DFT results

According to HSE03, a sheet of WSSe (remark: doubtful) has an ionization energy of 6.1 eV.
At the PBE level, a 2D slab of PtS2Se2Sn shows an ionization energy of 5.4 eV.